Simulation summary

When BaS2 in I4/mcm (+1.5% biaxial strain in the (001) plane) is calculated with PET-OMAD-S (machine-learned potential), the energy relative to the unstrained cell is 2.992 meV/atom and the mean in-plane stress, positive in tension is 1.190 GPa.
We ran DFT-PBEsol on CaMg5As4 in P-3m1 (-3% biaxial strain in the (10-10) plane) and found that its energy relative to the unstrained cell is 12.77 meV/atom and its mean in-plane stress, positive in tension is -3.241 GPa.
When zinc-blende SiGe (+2% biaxial strain in the (110) plane, other dimensions held) is calculated with DFT (LDA), the energy relative to the unstrained cell is 10.48 meV/atom and the mean in-plane stress, positive in tension is 3.866 GPa.
When Ca2In2S5 in P-3m1 (+1.6% biaxial strain in the (0001) plane, other dimensions held) is calculated with vdW-DF2, the energy relative to the unstrained cell is 3.867 meV/atom and the mean in-plane stress, positive in tension is 1.455 GPa.
We ran r²SCAN+rVV10 on r-BN (-1% uniaxial strain along [11-20]) and found that its energy relative to the unstrained cell is 2.574 meV/atom and its uniaxial stress, positive in tension is -9.112 GPa.
When Mg2HgZn2Te5 in R3m (+6.75% shear strain between [0001] and [11-20]) is calculated with DFT (LDA), the energy relative to the unstrained cell is 4.892 meV/atom and the shear stress is 0.747 GPa.
When tetragonal SrC2 (+1.2% biaxial strain in the (110) plane) is calculated with DFT-r2SCAN, the energy relative to the unstrained cell is 2.376 meV/atom and the mean in-plane stress, positive in tension is 1.677 GPa.
When SnGeO4 in Cmmm (+1.5% biaxial strain in the (001) plane) is calculated with DFT-PBEsol, the energy relative to the unstrained cell is 4.544 meV/atom and the mean in-plane stress, positive in tension is 4.606 GPa.